Calculated properties

At the PET-OMat-S+D3(BJ) (machine-learned potential) level, ZnCd5SeSTe4 (P3m1) (superlattice with a 1 + 1 repeat) shows a formation energy per atom of -0.42 eV atom⁻¹.
According to MACE-MPA-0 (machine-learned potential), CeAuGe (P6$_3$mc, no. 186) has a formation energy per atom of -0.74 eV atom⁻¹.
At the SCAN+rVV10 level, zircon-type LuVO4 (I41/amd) (remark: doubtful: it includes the strain energy of another functional's geometry) shows a formation energy per atom of -3.33 eV atom⁻¹.
At the r2SCAN+SOC level, Mg$_4$Ag$_6$InHg (P2/m, no. 10) (superlattice with 1/1 periodicity) (remark: doubtful: it includes the strain energy of another functional's geometry) shows a formation energy per atom of -0.17 eV atom⁻¹.
According to MACE-MPA-0 (machine-learned potential), GdCuSi (P63/mmc) has a formation energy per atom of -0.66 eV atom⁻¹.
At the BEEF-vdW level, ZrHf$_2$Se (Cmcm, no. 63) (remark: doubtful: it includes the strain energy of another functional's geometry) shows a formation energy per atom of -0.57 eV atom⁻¹.
According to PBEsol, Sn4SPoTe2 (Fmm2) has a formation energy per atom of -0.26 eV atom⁻¹.
According to PBEsol, delafossite copper aluminum oxide (R$\bar{3}$m, no. 166) has a formation energy per atom of -2.12 eV atom⁻¹.
According to HSE06, IrAl$_5$ (P4/mmm, no. 123) (remark: doubtful: it includes the strain energy of another functional's geometry) has a formation energy per atom of -0.38 eV atom⁻¹.
According to SevenNet-0 (machine-learned potential), NbMoIr$_2$Co$_4$ (Pm, no. 6) (superlattice with 1/1 periodicity) has a formation energy per atom of -0.22 eV atom⁻¹.
According to SevenNet-0 (machine-learned potential), InGaAsSb (P222$_1$, no. 17) has a formation energy per atom of -0.19 eV atom⁻¹.
At the BEEF-vdW level, V$_2$Ni$_3$Pd$_3$ (Pmmm, no. 47) (superlattice with 1/1 periodicity) (remark: doubtful: it includes the strain energy of another functional's geometry) shows a formation energy per atom of -0.16 eV atom⁻¹.
According to LDA, Pd$_3$Se (Cmcm, no. 63) (remark: doubtful: it includes the strain energy of another functional's geometry) has a formation energy per atom of -0.13 eV atom⁻¹.
At the MACE-MPA-0 (machine-learned potential) level, Ni4CuAgPb2 (P21/m) (2 + 2 superlattice) (remark: doubtful) shows a formation energy per atom of 0.18 eV atom⁻¹.
At the HSE06 level, Zn$_2$Cd$_2$S$_2$SeTe (P$\bar{4}$, no. 81) (superlattice with 2/2 periodicity) shows a formation energy per atom of -0.74 eV atom⁻¹.
According to MACE-MPA-0 (machine-learned potential), Pt2FeCr (Pmm2) (remark: not the ground state) has a formation energy per atom of -0.21 eV atom⁻¹.
According to PBEsol, Rh4Co2Al3Pt3 (Cmmm) (2 + 2 superlattice) has a formation energy per atom of -0.40 eV atom⁻¹.
Experimentally, SrSiO3 (C2/c) has a formation enthalpy of -1633.9 kJ/mol, or -3.3868 eV/atom (298 K). At the LDA level, cubic perovskite strontium metasilicate shows a formation energy per atom of -3.18 eV atom⁻¹.
In experiments on W2B (I4/mcm), the formation enthalpy is -65.3 kJ/mol (tetragonal C16 CuAl2-type, 298 K). At the HSE06 level, ditungsten boride (W$_2$B) (I4/mcm, no. 140) shows a formation energy per atom of -0.27 eV atom⁻¹.
At the SevenNet-0 (machine-learned potential) level, Sc$_4$AuCuAgCd (R3m, no. 160) (superlattice with 1/1 periodicity) shows a formation energy per atom of -0.44 eV atom⁻¹.
According to rSCAN, MgCdSe2 (I-42d) has a formation energy per atom of -1.11 eV atom⁻¹.
According to r²SCAN, Hf$_3$Ti$_3$Al$_2$ (Pmm2, no. 25) (superlattice with 1/1 periodicity) has a formation energy per atom of -0.23 eV atom⁻¹.
According to r2SCAN+rVV10, Ti2Ni2SiGe (Pmc21) (4 + 4 superlattice) has a formation energy per atom of -0.81 eV atom⁻¹.
At the PBEsol level, Cd$_4$Ag (I4/m, no. 87) shows a formation energy per atom of -0.01 eV atom⁻¹.